First-principles data

AcCuTeO<sub>6</sub> (space group P312, #149) by r2SCAN+rVV10 (remark: doubtful) → m<sub>h</sub>* (harmonic average over directions) 4.921 m₀
CsMgZnBO<sub>3</sub>Br<sub>2</sub> (space group R3, #146) by LDA+U (remark: doubtful) → m<sub>h</sub>* (harmonic average over directions) 2.053 m₀
InSbGeTe<sub>4</sub> (space group R3m, #160) by r2SCAN+rVV10 (remark: doubtful: the gap is so narrow that the bands may be inverted) → m<sub>h</sub>* (harmonic average over directions) 2.091 m₀
K<sub>2</sub>CaH<sub>3</sub>F (space group Immm, #71) by r²SCAN → m<sub>h</sub>* (harmonic average over directions) 1.733 m₀
PbLaKSeTe<sub>2</sub> (space group Cmcm, #63) by r²SCAN → m<sub>h</sub>* (harmonic average over directions) 0.642 m₀
TiSHI (space group R3m, #160) by DFT-LDA → m<sub>h</sub>* (harmonic average over directions) 1.484 m₀, VRH shear modulus G 33.33 GPa, Hill-averaged Young's modulus 83.62 GPa, C11 185.8 GPa, C12 50.51 GPa
wolframite-type GaTaO4 (space group P2/c) by GGA-PBEsol (remark: doubtful) → m<sub>h</sub>* (harmonic average over directions) 2.072 m₀
KNaZn2Sb2 (space group P-3m1) by DFT-LDA (remark: doubtful: it relaxed to a cell whose proportions differ from the given one's by over 8%) → m<sub>h</sub>* (harmonic average over directions) 0.124 m₀
SrB<sub>2</sub>ZrS<sub>3</sub>O<sub>3</sub> (space group P1, #1) by r²SCAN (remark: doubtful) → m<sub>h</sub>* (harmonic average over directions) 3.361 m₀
W<sub>2</sub>Mo<sub>2</sub>SeS<sub>7</sub> (space group P1, #1) by GFN1-xTB (tight binding) (remark: doubtful: it relaxed to a cell whose proportions differ from the given one's by over 8%) → m<sub>h</sub>* (harmonic average over directions) 0.806 m₀, VRH shear modulus G 33.47 GPa, Hill-averaged Young's modulus 83.95 GPa, maximum phonon frequency at Γ (simulation cell) 422.6 cm-1, mixing energy relative to WMoSe<sub>4</sub> and WMoS<sub>4</sub> in the Cm structure -6.244 meV atom⁻¹, Poisson's ratio (Voigt–Reuss–Hill average) 0.254
BAl4As4Sb (space group Imm2) by GGA-PBEsol (remark: doubtful) → m<sub>h</sub>* (harmonic average over directions) 0.354 m₀
In<sub>3</sub>GaSe<sub>2</sub>S<sub>2</sub> (space group R3m, #160) by r2SCAN+D3(BJ) → m<sub>h</sub>* (harmonic average over directions) 0.323 m₀
CuAuV<sub>2</sub>O<sub>6</sub> (space group R3, #146) by r2SCAN+rVV10 (remark: doubtful: it relaxed to a cell whose proportions differ from the given one's by over 8%) → m<sub>h</sub>* (harmonic average over directions) 2.533 m₀, mixing energy relative to CuVO<sub>3</sub> and AuVO<sub>3</sub> in the R-3 structure 42.41 meV atom⁻¹
Hf<sub>3</sub>TiSe<sub>8</sub> (space group P1, #1) by rVV10 (remark: doubtful: the gap is so narrow that the bands may be inverted) → m<sub>h</sub>* (harmonic average over directions) 0.304 m₀
K<sub>2</sub>BaMo<sub>2</sub>O<sub>8</sub> (space group R-3m, #166) by GGA-PBEsol (remark: doubtful) → m<sub>h</sub>* (harmonic average over directions) 4.138 m₀
Pb<sub>2</sub>HgZnS<sub>4</sub> (space group P3m1, #156) by DFT-LDA → m<sub>h</sub>* (harmonic average over directions) 0.362 m₀